Calculated properties

Compound	Symmetry	Method	Result
tetragonal Sc4RhIr3	I4/mmm, tetragonal	DFT (r2SCAN)	elastic constant (C11) 275 GPa; elastic constant (C12) 114 GPa; elastic constant (C13) 132 GPa; elastic constant (C33) 253 GPa; elastic constant (C44) 80.5 GPa; elastic constant (C66) 61.0 GPa
orthorhombic Pd2AuIn2	Cmc21, orthorhombic	DFT (r2SCAN)	states at the Fermi level per eV per atom of its element (Pd 4d) 0.21; states at the Fermi level per eV per atom of its element (Au 5d) 0.082; states at the Fermi level per eV per atom of its element (In 5s) 0.097; states at the Fermi level per eV per atom of its element (In 5p) 0.34
tetragonal Ti8Sb	I4/mmm, tetragonal	DFT (r2SCAN)	states at the Fermi level per eV per atom of its element (Ti 3d) 1.08; states at the Fermi level per eV per atom of its element (Sb 5s) 0.049; states at the Fermi level per eV per atom of its element (Sb 5p) 0.25
La2Al3	Cmce	DFT (r2SCAN)	states at the Fermi level 0.69 per eV per atom